First-principles data

Re on Si's site in 4H-SiC (P63mc) (4H polytype, hexagonal (h) Si site, charge +1, 2 unpaired electrons) was studied in PBEsol (partly with r2SCAN force constants) + T-matrix (remark: not checked against measurements; the defect's scattering is probably a little low; a charged defect's resonance can depend on the cell's size; leaves out scattering by the defect's spin or reorientation; from a small supercell, whose images affect the defect strongly), where its first (lowest) phonon-scattering resonance frequency, from phase shifts, whether sharp or broad equals 3.6 THz.
Ca on C's site in C (Fd-3m) (neutral) was studied in PBEsol (partly with r2SCAN force constants) + T-matrix (remark: not checked against measurements; rough, as its electronic state depends on the k-points; the force constants are rough; sensitive to a small gap between the defect's levels), where its first (lowest) phonon-scattering resonance frequency, from phase shifts, whether sharp or broad equals 4.8 THz.
Within r2SCAN + T-matrix, an interstitial Si atom in zinc-blende BP (zero net charge) (remark: not checked against measurements) is found to have a first (lowest) phonon-scattering resonance frequency, from phase shifts, whether sharp or broad of 4.7 THz.
Within r2SCAN + T-matrix, K substituting for Ga in beta-Ga2O3 (octahedral Ga site, -2 charge state) (remark: not checked against measurements; the defect's scattering is probably a little low; a charged defect's resonance can depend on the cell's size) is found to have a first (lowest) phonon-scattering resonance frequency, from phase shifts, whether sharp or broad of 2.7 THz.